DFT results

* magnesium zirconate (space group R3c): DFT-r2SCAN volume per atom 11.5 Å3/atom